Simulation summary

formula	symmetry	case	functional	electron work function [eV]
Zr4AgZn(110) slab	P4/mmm	6.9 Å thin film	r2SCAN+D3(BJ)-ATM	4.0